Computed values

At the PBEsol on HSE06 geometries level, N substituting for O (N_O) in monoclinic InGaZnO4 (IGZO) (P2/m, No. 10) (Ga and Zn ordered in rows, charge +1, spin 1, on the O site with 2 Ga and 2 Zn at a mean 1.99 Å, about Cs symmetry, nucleus: N with 1 Ga at 1.95 Å and 2 Zn at 2.04 to 2.05 Å, part of the defect and with the most spin) (remark: this charge is never the stable one) shows an isotropic part of the nitrogen-14 hyperfine tensor of 15.7 MHz, a ¹⁴N anisotropic hyperfine constant b (A∥ = a + 2b) of -14.9 MHz, a ¹⁴N nuclear quadrupole coupling constant of -3.72 MHz and an atomic spin population (Voronoi partitioning) of 1.248 electrons.

At the PBEsol ΔSCF on r2SCAN+rVV10 geometries level, a surface Ru atom (bonded to 9 Ru, and to N of the adsorbate; level with the adsorbate-free surface's top heavy atom) beside intact adsorbed 1,2,4-triazole on bare Ru(0001) surface (adsorbate coverage of 0.99 per nm²) (remark: its lab check passed, but had no case like this) shows a BE(Ru 3d5/2) relative to the Fermi edge with single-line experimental calibration of 279.84 eV and a Ru 3d5/2 core-level shift with respect to the substrate line of -0.15 eV.

At the r2SCAN on HSE06 geometries level, the B–H complex (B_Si–H_i) in alpha-quartz silica (P3_221, No. 154) (charge -1, spin 1/2, about C1 symmetry, nucleus: B with 4 O at 1.46 to 1.47 Å, part of the defect, 2.69 Å from the atom with the most spin) (remark: this charge is never the stable one; in a test radical the isotropic part was over 25% off the all-electron value) shows an isotropic ¹¹B hyperfine coupling constant of -1.13 MHz and a ¹¹B anisotropic hyperfine constant b (A∥ = a + 2b) of 1.11 MHz.

At the transition-state theory on HSE06-D3(BJ)//r2SCAN+rVV10 level, tricarbonyl(trimethylenemethane)ruthenium adsorbed on a full inhibitor layer of butylphosphonic acid (bound by BuPO3H2 + OH* → PC4H10O3* + H2O; 3.3 per nm²), less one molecule per cell, on amorphous HfO2 with 6.7 OH per 100 Å² of surface (1.19 nm² surface unit cell, gas-phase pressure of 10 Pa) (remark: not checked against measurements; one patch of a glass that a learned potential made; with estimated vibrations) shows a lg θeq for molecular adsorption at 250 °C, with no reactions considered of -5.2.

At the r2SCAN + T-matrix and Boltzmann transport level, B in an interstitial position (B_i) in zincblende aluminum arsenide (F-43m, No. 216) (q = +1, n_def = 1 × 10²⁰ cm⁻³, no scattering by free carriers) (remark: this method missed its lab check on dopants that give free carriers; the defect's scattering is probably a little low) shows a mode-averaged phonon-defect scattering rate at 0.5 THz with only the interatomic force constants (IFCs) perturbed of 0.063 ns⁻¹, a mode-averaged phonon-defect scattering rate at 1 THz with only the interatomic force constants (IFCs) perturbed of 1.6 ns⁻¹, a mode-averaged phonon-defect scattering rate at 1.5 THz with only the interatomic force constants (IFCs) perturbed of 25 ns⁻¹, a mode-averaged phonon-defect scattering rate at 2 THz with only the interatomic force constants (IFCs) perturbed of 160 ns⁻¹, a mode-averaged phonon-defect scattering rate at 3 THz with only the interatomic force constants (IFCs) perturbed of 67 ns⁻¹ and a mode-averaged phonon-defect scattering rate at 4 THz with only the interatomic force constants (IFCs) perturbed of 57 ns⁻¹.

At the r2SCAN-D4//ωB97X-D3(BJ) level, the dissociation of PbO2 into PbO and O in the gas phase (remark: not checked against measurements) shows a D_0 of 1.89 eV.

According to DFT (PBEsol), migration of the Sn interstitial in monoclinic gallium oxide (path: the lowest for long-range travel along one line, charge +2) (remark: a rival form or path lies close; not checked against measurements) has a volume of migration, defined as +∂Em/∂p of 1.3 Å3, a ∂Em/∂ε_biax in the (001) plane, tensile strain positive of 54 meV/% and a change in migration barrier per unit tensile strain, uniaxial stress along [100] of -64 meV/%.

At the r2SCAN+rVV10 level, one V atom on free-standing pristine monolayer InSe (remark: not checked against measurements; a trap on the path costs more to leave; the highest hop lies on one face, not in the crossing) shows a through-sheet diffusion barrier from where the atom lands of 0.15 eV.